Calculated properties

| Formula | Symmetry | Case | Functional | Remark | Electronic DOS in a window of about ±0.2 eV centered on the Fermi energy [states/eV per atom] | Spin polarization near the Fermi level [%] | Largest local spin magnetic moment μ_spin [μ_B] |
|---|---|---|---|---|---|---|---|
| UAs(001) | No. 225 | 17.1 Å thick film | DFT (PBEsol) | - | 2.898 | 75.92 | 2.002 |
| Fe3Co2Ni(11-20) | No. 156 | 3.7 Å thick film | DFT (r2SCAN) | not the ground state | 0.676 | -58.21 | 3.187 |